Computed values

Q: What does B3LYP-D4/C-PCM give for the second transition state in the aqueous cleavage of the Si-N bond of Si(NH2)3-NHSiH3 (a cluster model of silicon nitride) by water (helped by NH4⁺) (3 further explicit waters, etchant at 1 mol/L, associative path; at this point: H transfer)?
A: The interatomic distance r(Si-N) for the bond to the departing group is 1.761 Å and the magnitude of the unstable-mode frequency is 955 cm^-1.

Task: estimate the B3LYP-D4/C-PCM result for the intermediate in the aqueous cleavage of the Si-N bond of Si(OH)3-NHSiF3 (a cluster model of silicon nitride) by water (3 further explicit waters, in pure water, associative path; at this point: adduct).
Answer: interatomic distance r(Si-N) for the bond to the departing group 1.853 Å

Q: What does B3LYP-D4/C-PCM give for the second transition state in the aqueous cleavage of the Si-N bond of Si(NH2)2(OH)-NHSiH3 (a cluster model of silicon nitride) by acid hydrolysis with H3O⁺ (3 further explicit waters, etchant at 1 mol/L, associative path; at this point: 3 H transfers)?
A: The interatomic distance r(Si-N) for the bond to the departing group is 1.735 Å and the magnitude of the unstable-mode frequency is 742 cm^-1.

Task: estimate the B3LYP-D4/C-PCM result for the second transition state in the aqueous cleavage of the Si-N bond of Si(CH3)(OH)2-NHSiH3 (a cluster model of SiCN) by H3PO4 (3 further explicit waters, etchant at 1 mol/L, associative path; at this point: Si-N breaks).
Answer: interatomic distance r(Si-N) for the bond to the departing group 2.505 Å and magnitude of the unstable-mode frequency 99 cm^-1

Task: estimate the B3LYP-D4/C-PCM result for the second intermediate in the aqueous cleavage of the Si-N bond of Si(OH)3-NH2 (a cluster model of silicon nitride) by acid hydrolysis with H3O⁺ (3 further explicit waters, etchant at 1 mol/L, associative path; at this point: adduct).
Answer: interatomic distance r(Si-N) for the bond to the departing group 1.984 Å

Task: estimate the B3LYP-D4/C-PCM result for the fourth intermediate in the aqueous cleavage of the Si-N bond of Si(NH2)3-NHSi(NH2)3 (a cluster model of silicon nitride) by acid hydrolysis with H3O⁺ (3 further explicit waters, etchant at 1 mol/L, associative path; at this point: adduct).
Answer: interatomic distance r(Si-N) for the bond to the departing group 1.858 Å, internuclear separation R(Si–O) of the new bond 1.641 Å and entering group–reaction centre–leaving group bond angle 112 degrees

Q: What does B3LYP-D4/C-PCM give for Si(OSiH3)2(OH)-NHSiH3(aq) (before any attack on the bond shown by the dash)?
A: The interatomic distance r(Si-N) for the bond to the departing group is 1.701 Å.

Task: estimate the B3LYP-D4/C-PCM result for the first intermediate in the aqueous cleavage of the Si-N bond of Si(OH)3-N(SiH3)2 (a cluster model of silicon nitride) by water (helped by H2SO4) (3 further explicit waters, etchant at 1 mol/L, its parts already together, associative path; at this point: adduct).
Answer: interatomic distance r(Si-N) for the bond to the departing group 1.982 Å

Task: estimate the B3LYP-D4/C-PCM result for the third transition state in the aqueous cleavage of the Si-N bond of SiF3-N(SiH3)2 (a cluster model of silicon nitride) by H3PO4 with H3O⁺ (3 further explicit waters, etchant at 1 mol/L, its parts already together, associative path; at this point: Si-N breaks).
Answer: interatomic distance r(Si-N) for the bond to the departing group 2.645 Å and magnitude of the unstable-mode frequency 73 cm^-1

Q: What does B3LYP-D4/C-PCM give for the third transition state in the aqueous cleavage of the Si-N bond of Si(OH)3-NHSiH3 (a cluster model of silicon nitride) by acid hydrolysis with H3O⁺ (3 further explicit waters, etchant at 1 mol/L, associative path; at this point: Si-N breaks)?
A: The interatomic distance r(Si-N) for the bond to the departing group is 2.397 Å and the magnitude of the unstable-mode frequency is 185 cm^-1.

Task: estimate the B3LYP-D4/C-PCM result for the second transition state in the aqueous cleavage of the Si-N bond of Si(NH2)2F-NHSiH3 (a cluster model of silicon nitride) by F⁻ (2 further explicit waters, etchant at 1 mol/L, associative path; at this point: 2 H transfers).
Answer: interatomic distance r(Si-N) for the bond to the departing group 1.749 Å and magnitude of the unstable-mode frequency 830 cm^-1

Task: estimate the B3LYP-D4/C-PCM result for the first intermediate in the aqueous cleavage of the Si-N bond of SiH2(NH2)-NHSiH3 (a cluster model of hydrogen-rich nitride or polysilazane) by H3PO4 (3 further explicit waters, etchant at 1 mol/L, associative path; at this point: adduct).
Answer: interatomic distance r(Si-N) for the bond to the departing group 1.732 Å, internuclear separation R(Si–O) of the new bond 1.834 Å and entering group–reaction centre–leaving group bond angle 90 degrees

Task: estimate the B3LYP-D4/C-PCM result for the second transition state in the aqueous cleavage of the Si-N bond of Si(OPO(OH)2)(OH)2-NHSiH3 (a cluster model of nitride in phosphoric acid) by F⁻ (3 further explicit waters, etchant at 1 mol/L, associative path; at this point: 2 H transfers).
Answer: interatomic distance r(Si-N) for the bond to the departing group 1.804 Å and magnitude of the unstable-mode frequency 955 cm^-1

Task: estimate the B3LYP-D4/C-PCM result for the seventh transition state in the aqueous cleavage of the Si-N bond of Si(CH3)(NH2)2-NHSiH3 (a cluster model of SiCN) by HF (3 further explicit waters, etchant at 1 mol/L, associative path; at this point: Si-N breaks).
Answer: interatomic distance r(Si-N) for the bond to the departing group 2.385 Å and magnitude of the unstable-mode frequency 74 cm^-1

Task: estimate the B3LYP-D4/C-PCM result for the second transition state in the aqueous cleavage of the Si-N bond of Si(OH)3-N(SiH3)2 (a cluster model of silicon nitride) by OH⁻ with N(CH3)4⁺ (3 further explicit waters, etchant at 1 mol/L, its parts already together, associative path; at this point: Si-N breaks and H transfer).
Answer: interatomic distance r(Si-N) for the bond to the departing group 2.371 Å and magnitude of the unstable-mode frequency 195 cm^-1

Q: What does ωB97X-D3(BJ) give for the reactant complex of the gas-phase reaction Si(CH3)3(N(CH3)2) + Si(OOH)(OSiH3)3 → Si(CH3)3(OOSi(OSiH3)3) + HN(CH3)2 (singlet; second reactant: a molecular model of a hydroperoxide; surface modeled: silica)?
A: The scissile Si–N bond distance is 1.77 Å, the bond order (Mayer) of the Si–N bond broken on going from reactants to products is 0.90, the scissile H–O bond distance is 1.01 Å, the bond order (Mayer) of the H–O bond broken on going from reactants to products is 0.88, the distance between the Si and O atoms that become bonded in the reaction is 3.71 Å and the Mayer bond order of the Si–O bond formed in the reaction is 0.00.

Q: What does B3LYP-D4/C-PCM give for the first-formed intermediate of the etch step in which aqueous H2PO4⁻ breaks the Si-N linkage of the silicon nitride model compound SiF3-NHSiH3 (3 further explicit waters, etchant at 1 mol/L, associative path; at this point: adduct)?
A: The interatomic distance r(Si-N) for the bond to the departing group is 1.714 Å, the internuclear separation R(Si–O) of the new bond is 1.695 Å and the entering group–reaction centre–leaving group bond angle is 122 degrees.

Q: What does B3LYP-D4/C-PCM give for the third intermediate in the aqueous cleavage of the Si-N bond of Si(NH2)-NH at a corner of the cage Si4(NH)6, whose other corners bear H (a cluster model of silicon nitride) by F⁻ (3 further explicit waters, etchant at 1 mol/L, associative path; at this point: adduct)?
A: The interatomic distance r(Si-N) for the bond to the departing group is 2.099 Å, the internuclear separation R(Si–F) of the new bond is 1.728 Å and the entering group–reaction centre–leaving group bond angle is 175 degrees.

Task: estimate the B3LYP-D4/C-PCM result for the fourth transition state in the aqueous cleavage of the Si-N bond of Si(NHSiH3)2(NH2)-NHSiH3 (a cluster model of silicon nitride) by HF2⁻ (3 further explicit waters, etchant at 1 mol/L, associative path; at this point: Si-N breaks).
Answer: interatomic distance r(Si-N) for the bond to the departing group 2.511 Å and magnitude of the unstable-mode frequency 121 cm^-1

Task: estimate the B3LYP-D4/C-PCM result for the first transition state in the aqueous cleavage of the Si-N bond of Si(NHSiH3)2(NH2)-NHSiH3 (a cluster model of silicon nitride) by OH⁻ (3 further explicit waters, etchant at 1 mol/L, associative path; at this point: Si-O forms).
Answer: interatomic distance r(Si-N) for the bond to the departing group 1.725 Å, magnitude of the unstable-mode frequency 125 cm^-1, Si-O distance (forming bond) 2.565 Å and bond angle between the attacking and departing groups 76 degrees

Task: estimate the B3LYP-D4/C-PCM result for the first-formed intermediate of the etch step in which aqueous HF2⁻ breaks the Si-N linkage of the silicon nitride model compound SiF3-NHSiH3 (no further explicit waters, etchant at 1 mol/L, associative path; at this point: adduct).
Answer: interatomic distance r(Si-N) for the bond to the departing group 1.710 Å

Task: estimate the ωB97X-D3(BJ) result for the transition state of the gas-phase reaction Si(CH3)3(N(CH3)2) + SiCl(OSiH3)3 → SiCl(CH3)3 + Si(OSiH3)3(N(CH3)2) (singlet path; second reactant: a molecular model of a chloride; surface modeled: silica).
Answer: length of the Si-N bond being cleaved 2.05 Å, MBO of the breaking Si–N bond 0.61, length of the Si-Cl bond being cleaved 2.90 Å, MBO of the breaking Si–Cl bond 0.20, Si-Cl distance (forming bond) 2.60 Å and Mayer bond order of the developing silicon–chlorine bond 0.43

Q: What does B3LYP-D4/C-PCM give for Si(NHSiH3)(NH2)2-NH2 (silicon nitride cluster model) + H2O at the first intermediate of H3PO4-assisted Si-N cleavage in aqueous solution (3 further explicit waters, etchant at 1 mol/L, associative path; at this point: adduct)?
A: The interatomic distance r(Si-N) for the bond to the departing group is 1.757 Å, the internuclear separation R(Si–O) of the new bond is 1.898 Å and the entering group–reaction centre–leaving group bond angle is 89 degrees.

Q: What does B3LYP-D4/C-PCM give for the second intermediate for Si-N bond breaking in Si3N4 wet etching by aqueous H2SO4 (cluster model Si(NHSiH3)2(OH)-NHSiH3) (3 further explicit waters, etchant at 1 mol/L, its parts already together, associative path; at this point: adduct)?
A: The interatomic distance r(Si-N) for the bond to the departing group is 2.024 Å.

Task: estimate the B3LYP-D4/C-PCM result for the fifth intermediate in the aqueous cleavage of the Si-N bond of Si(NH2)F2-NHSiH3 (a cluster model of silicon nitride) by F⁻ (3 further explicit waters, etchant at 1 mol/L, associative path; at this point: adduct).
Answer: interatomic distance r(Si-N) for the bond to the departing group 1.939 Å, internuclear separation R(Si–O) of the new bond 1.739 Å and entering group–reaction centre–leaving group bond angle 88 degrees

Q: What does B3LYP-D4/C-PCM give for the third intermediate in the aqueous cleavage of the Si-N bond of Si(NH2)F2-NH2 (a cluster model of silicon nitride) by HF with H3O⁺ (3 further explicit waters, etchant at 1 mol/L, its parts already together, associative path; at this point: adduct)?
A: The interatomic distance r(Si-N) for the bond to the departing group is 1.878 Å.

Q: What does B3LYP-D4/C-PCM give for the third transition state in the aqueous cleavage of the Si-N bond of Si(NHSiH3)2F-NHSiH3 (a cluster model of silicon nitride) by HF2⁻ with NH4⁺ (3 further explicit waters, etchant at 1 mol/L, its parts already together, associative path; at this point: Si-N breaks)?
A: The interatomic distance r(Si-N) for the bond to the departing group is 2.662 Å and the magnitude of the unstable-mode frequency is 58 cm^-1.

Task: estimate the B3LYP-D4/C-PCM result for the second transition state in the aqueous cleavage of the Si-N bond of Si(NH2)2-NH in the ring Si(NH2)2NH(SiH2NH)2 (a cluster model of silicon nitride) by HF with H3O⁺ (3 further explicit waters, etchant at 1 mol/L, its parts already together, associative path; at this point: Si-O forms).
Answer: interatomic distance r(Si-N) for the bond to the departing group 1.723 Å, magnitude of the unstable-mode frequency 52 cm^-1, Si-O distance (forming bond) 2.867 Å and bond angle between the attacking and departing groups 174 degrees

Q: What does B3LYP-D4/C-PCM give for the second intermediate in the aqueous cleavage of the Si-N bond of Si(OSiH3)2(NH2)-NHSiH3 (a cluster model of silicon oxynitride) by acid hydrolysis with H3O⁺ (3 further explicit waters, etchant at 1 mol/L, associative path; at this point: adduct)?
A: The interatomic distance r(Si-N) for the bond to the departing group is 1.724 Å.

Q: What does B3LYP-D4/C-PCM give for transition state 2 of the Si(OH)3-NHSi(CH3)3 + OH⁻ reaction in aqueous solution (Si–N scission, cluster model of SiCN) (3 further explicit waters, etchant at 1 mol/L, associative path; at this point: H transfer)?
A: The interatomic distance r(Si-N) for the bond to the departing group is 1.894 Å and the magnitude of the unstable-mode frequency is 1053 cm^-1.

Q: What does B3LYP-D4/C-PCM give for the first transition state in the aqueous cleavage of the Si-N bond of Si(NH2)2(OH)-NHSiH3 (a cluster model of silicon nitride) by water (helped by NH4⁺) (3 further explicit waters, etchant at 1 mol/L, associative path; at this point: Si-O forms and H transfer)?
A: The interatomic distance r(Si-N) for the bond to the departing group is 1.710 Å, the magnitude of the unstable-mode frequency is 112 cm^-1, the Si-O distance (forming bond) is 2.460 Å and the bond angle between the attacking and departing groups is 86 degrees.

Task: estimate the ωB97X-D3(BJ) result for the transition state of the gas-phase reaction HN(CH3)2 + SiCl(OSiH3)3 → HCl + Si(OSiH3)3(N(CH3)2) (singlet path, step 1 of 2; second reactant: a molecular model of a chloride; surface modeled: silica).
Answer: distance between the Si and N atoms that become bonded in the reaction 1.95 Å and Mayer bond order of the Si–N bond formed in the reaction 0.75